First-principles data

When a neutral Al interstitial in InAl5Sb6 in P3m1 (48-atom cell, from the pure elements) is calculated with AM05 (remark: doubtful: it includes the strain energy of another functional's geometry), the formation energy E$_{f}$ is 2.02 eV.
We ran SCAN+rVV10 on a neutral titanium self-interstitial in ordered Hf$_{0.25}$Ti$_{0.75}$O$_{2}$ in No. 8 (36-atom supercell, referenced to the pure elements) (remark: doubtful: it includes the strain energy of another functional's geometry) and found that its formation energy E$_{f}$ is 0.03 eV.
When a neutral sulfur self-interstitial in ordered Hg$_{0.75}$Zn$_{0.25}$S in No. 215 (32-atom supercell, referenced to the pure elements) is calculated with HSE06 hybrid DFT (remark: doubtful: it includes the strain energy of another functional's geometry), the formation energy E$_{f}$ is 1.72 eV.
When a neutral tungsten vacancy defect (site 1 of 3) in Ta$_{2}$W$_{3}$S$_{9}$Se in No. 160 (45-atom supercell, referenced to the pure elements) is calculated with BEEF-vdW (remark: doubtful: it includes the strain energy of another functional's geometry), the formation energy E$_{f}$ is 4.83 eV.
We ran mBEEF on a neutral lanthanum vacancy defect (site 4 of 5) in MgLa$_{12}$In$_{3}$ in No. 123 (32-atom supercell, referenced to the pure elements) (remark: doubtful: it includes the strain energy of another functional's geometry) and found that its formation energy E$_{f}$ is 1.30 eV.
When a neutral copper vacancy defect in KH$_{3}$Cu$_{2}$Se$_{2}$O$_{10}$ in No. 12 (36-atom supercell, referenced to the pure elements) is calculated with SevenNet-l3i5 (machine-learned potential), the formation energy E$_{f}$ is 2.26 eV.
When the neutral lithium interstitial in RbCl$_{2}$F in No. 123 (32-atom supercell, referenced to the pure elements) is calculated with DFT (PBEsol), the formation energy E$_{f}$ is -2.56 eV.
When a neutral tin vacancy defect in LaAu$_{5}$Ga$_{2}$Sn in No. 123 (36-atom supercell, referenced to the pure elements) is calculated with MACE-MPA-0 (machine-learned potential), the formation energy E$_{f}$ is 0.73 eV.
When a neutral S vacancy in a sheet of Pt2STe3 (36-atom cell, from the pure elements) is calculated with HSE06 hybrid DFT, the formation energy E$_{f}$ is 1.62 eV.
We ran r2SCAN meta-GGA on a neutral germanium antisite on the silicon site (site 1 of 5) in Ge$_{7}$Si$_{5}$ in No. 6 (germanium-rich, 24 atoms/cell) and found that its formation energy E$_{f}$ is 0.01 eV.
We ran r2SCAN meta-GGA on a neutral aluminum vacancy defect (site 1 of 3) in Ti$_{4}$AgAl$_{5}$ in No. 123 (40-atom supercell, referenced to the pure elements) and found that its formation energy E$_{f}$ is 2.96 eV.
When a neutral mercury vacancy defect in HgGeTe in No. 156 (27-atom supercell, referenced to the pure elements) is calculated with r2SCAN meta-GGA, the formation energy E$_{f}$ is 0.12 eV.
When a neutral selenium antisite on the phosphorus site in copper selenophosphate (Cu$_{3}$PSe$_{4}$) in No. 215 (32-atom supercell, referenced to the pure elements) is calculated with r2SCAN meta-GGA, the formation energy E$_{f}$ is 0.83 eV.
We ran rev-vdW-DF2 on a neutral selenium vacancy defect (next to 1 Cd and 5 Sn) in CdSn$_{4}$Se$_{5}$ in No. 79 (30-atom supercell, referenced to the pure elements) (remark: doubtful: it includes the strain energy of another functional's geometry) and found that its formation energy E$_{f}$ is 1.64 eV.
When a neutral mercury vacancy defect (site 1 of 2) in Cd$_{5}$Hg$_{2}$Te$_{7}$ in No. 8 (42-atom supercell, referenced to the pure elements) is calculated with r2SCAN meta-GGA, the formation energy E$_{f}$ is 1.91 eV.
We ran HSE06 hybrid DFT on a neutral Ge-on-Al antisite (11-fold site) in PdAl6Ge2 in P31m (27-atom cell, from the pure elements) (remark: doubtful: it includes the strain energy of another functional's geometry) and found that its formation energy E$_{f}$ is 0.60 eV.
When a neutral oxygen vacancy defect (5-fold site) in LaBiRu$_{2}$O$_{6}$ in No. 146 (30-atom supercell, referenced to the pure elements) is calculated with HSE06 hybrid DFT (remark: doubtful: it includes the strain energy of another functional's geometry), the formation energy E$_{f}$ is 3.72 eV.
We ran WC on a neutral antimony vacancy defect (next to 2 Ga and 2 In) in ordered In$_{0.5}$Ga$_{0.25}$Al$_{0.25}$Sb in No. 115 (32-atom supercell, referenced to the pure elements) (remark: doubtful: it includes the strain energy of another functional's geometry) and found that its formation energy E$_{f}$ is 2.23 eV.
When a neutral arsenic vacancy defect in ordered InAs$_{0.25}$Sb$_{0.75}$ in No. 6 (32-atom supercell, referenced to the pure elements) is calculated with vdW-DF-cx (remark: doubtful: it includes the strain energy of another functional's geometry), the formation energy E$_{f}$ is 2.09 eV.
We ran r2SCAN meta-GGA on the neutral boron interstitial in CaPtGa in No. 187 (36-atom supercell, referenced to the pure elements) and found that its formation energy E$_{f}$ is 0.80 eV.
We ran r2SCAN meta-GGA on a neutral titanium vacancy defect (next to 6 C) in TiMoCN in No. 164 (32-atom supercell, referenced to the pure elements) and found that its formation energy E$_{f}$ is 4.60 eV.
When the neutral argon interstitial in MgH$_{4}$O$_{2}$Br$_{2}$ in No. 12 (27-atom supercell, referenced to the pure elements) is calculated with AM05 (remark: doubtful: it includes the strain energy of another functional's geometry), the formation energy E$_{f}$ is 1.06 eV.
When a neutral tellurium vacancy defect (site 1 of 5) in La$_{4}$BiTe$_{7}$ in No. 115 (24-atom supercell, referenced to the pure elements) is calculated with PET-OMAD-S (machine-learned potential), the formation energy E$_{f}$ is 1.72 eV.
We ran DFT (PBEsol) on a neutral strontium vacancy defect in Ba$_{5}$Sr$_{2}$Ca$_{5}$ in No. 12 (36-atom supercell, referenced to the pure elements) and found that its formation energy E$_{f}$ is 1.01 eV.